According to PBEsol, NiPdPtFe in Pmmm, no. 47 (-3% biaxial strain in the (010) plane) has a maximum distance from Pt to its first-shell neighbors of 2.691 Å and an out-of-plane strain normal to (010) of 3.400 %. According to PBEsol, NiPtFe2 in Pmmm, no. 47 (+2.4% uniaxial strain along [010]) has a maximum distance from Pt to its first-shell neighbors of 2.632 Å and an average transverse strain of -0.745 %. According to LDA, Mn2PtNi in Pmmm (+1% biaxial strain in the (001) plane) (remark: doubtful) has a maximum distance from Pt to its first-shell neighbors of 2.651 Å and an out-of-plane strain normal to (001) of -0.559 %. At the r2SCAN level, ordered PtGe0.25Si0.75 in Cmc21, no. 36 (-1% biaxial strain in the (001) plane) shows a maximum distance from Pt to its first-shell neighbors of 2.996 Å and an out-of-plane strain normal to (001) of 1.006 %. According to PBEsol, MnFePtNi in Pmmm (-1.5% uniaxial strain along [001]) has a maximum distance from Pt to its first-shell neighbors of 2.596 Å and an average transverse strain of 0.588 %. At the PBEsol level, NiPtGe in Pm, no. 6 (+1% uniaxial strain along [001]) shows a maximum distance from Pt to its first-shell neighbors of 3.037 Å and an average transverse strain of -0.433 %. At the PBEsol level, NiPtV in C2/c, no. 15 (+2.4% biaxial strain in the (001) plane) shows a maximum distance from Pt to its first-shell neighbors of 2.777 Å and an out-of-plane strain normal to (001) of -1.517 %. According to PBE, Pt4Zn3Ga3 in P2/m (+2.4% biaxial strain in the (001) plane) has a maximum distance from Pt to its first-shell neighbors of 3.092 Å and an out-of-plane strain normal to (001) of -2.758 %. At the PBEsol level, PdPt4 in C2/m, no. 12 (-1% biaxial strain in the (001) plane) shows a maximum distance from Pt to its first-shell neighbors of 2.790 Å and an out-of-plane strain normal to (001) of 1.364 %. According to PBE, TiPt2NiSi4 in Pm (-1% uniaxial strain along [010]) has a maximum distance from Pt to its first-shell neighbors of 2.962 Å and an average transverse strain of 0.357 %. According to PBE, CoPt3Ge4 in Pm (+1.6% biaxial strain in the (010) plane) has a maximum distance from Pt to its first-shell neighbors of 3.035 Å and an out-of-plane strain normal to (010) of -2.006 %. According to PBEsol, Ni8PtCoFe2 in Amm2, no. 38 (-1.2% uniaxial strain along [001]) has a maximum distance from Pt to its first-shell neighbors of 2.541 Å and an average transverse strain of 0.361 %. According to PBE+D3(BJ), HfPtS4 in P2/m (+0.75% biaxial strain in the (100) plane) has a maximum distance from Pt to its first-shell neighbors of 2.444 Å and an out-of-plane strain normal to (100) of -0.653 %. According to r²SCAN+D3(BJ), ordered PtSe1.75Te0.25 in Cm, no. 8 (-1.6% biaxial strain in the (001) plane) has a maximum distance from Pt to its first-shell neighbors of 2.645 Å and an out-of-plane strain normal to (001) of 1.004 %. At the PBE+D3(BJ) level, PtHfSe2Te2 in Pm, no. 6 (-3% biaxial strain in the (100) plane) shows a maximum distance from Pt to its first-shell neighbors of 2.776 Å and an out-of-plane strain normal to (100) of 3.577 %. At the PBEsol level, Pt3ZrSi4 in Pm, no. 6 (-1.5% biaxial strain in the (001) plane) shows a maximum distance from Pt to its first-shell neighbors of 3.094 Å and an out-of-plane strain normal to (001) of 1.964 %.